* Ac<sub>3</sub>Ni<sub>3</sub>Bi<sub>4</sub> (I-43d): r²SCAN (remark: the magnetic order is undecided) net moment 0.05 μB/atom
* YZnPO (R-3m): r²SCAN+rVV10 net moment 0.00 μB/atom
* CsPaF<sub>6</sub> (Cmme): PBEsol net moment 0.00 μB/atom
* La<sub>2</sub>Mn<sub>3</sub>N<sub>4</sub> (P-1): r²SCAN net moment 0.00 μB/atom
* NaMnMoN<sub>3</sub> (Cc): HSE06 net moment 0.00 μB/atom
* double perovskite Ba<sub>2</sub>YSbO<sub>6</sub>: r²SCAN net moment 0.00 μB/atom
* ordered In<sub>0.5</sub>Al<sub>0.5</sub>P (I-42d): r²SCAN+rVV10 net moment 0.00 μB/atom
* LiRhTiO<sub>4</sub> (Imma): r²SCAN net moment 0.00 μB/atom
* NaNdSe<sub>2</sub> (P-3m1): r²SCAN+rVV10 (remark: 4f moments left out) net moment 0.00 μB/atom
* Li<sub>5</sub>In<sub>2</sub>Te (P3m1): r²SCAN+rVV10 net moment 0.00 μB/atom
* Tl<sub>3</sub>AuTeO<sub>5</sub> (P-1): r²SCAN+rVV10 net moment 0.00 μB/atom
* MoPtSi (P-62m): PBE net moment 0.00 μB/atom
* K<sub>3</sub>RuO<sub>5</sub> (P6<sub>3</sub>mc): r²SCAN net moment 0.00 μB/atom
* KIrPtSb<sub>2</sub> (P4/nmm): r²SCAN net moment 0.00 μB/atom
* ScMgAg (P-62m): PBE net moment 0.00 μB/atom
* VGeSi (Pnma): PBE net moment 0.00 μB/atom
* SrMn<sub>4</sub>Bi<sub>5</sub> (P-6m2): r²SCAN (remark: the magnetic order is undecided) net moment 1.53 μB/atom
* CoIn<sub>3</sub> (P4<sub>2</sub>/mnm): r²SCAN net moment 0.00 μB/atom
* I4O10 (P-1): r²SCAN+D4 net moment 0.00 μB/atom
* CuAu<sub>7</sub> (R3m): r²SCAN net moment 0.00 μB/atom
* Cs<sub>2</sub>P<sub>4</sub>S<sub>11</sub> (P1): r²SCAN+rVV10 net moment 0.00 μB/atom
* KCdSb (P4/nmm): HSEsol net moment 0.00 μB/atom
* Cu<sub>3</sub>MnO<sub>5</sub> (C222<sub>1</sub>): r²SCAN net moment 0.00 μB/atom
* Ag<sub>2</sub>SiP<sub>2</sub> (I-42d): r²SCAN+rVV10 net moment 0.00 μB/atom